HfO2:(Al,Ta) in the polar Pca2₁ phase, on 6.25% and 6.25% of cation sites respectively, (001) film at 0% biaxial strain, one quasi-random Hf28Al2Ta2O64 cell / r2SCAN+rVV10 / mean bond length of aluminum atoms: 1.961 Å / effective number of nearest neighbors of Hf: 6.6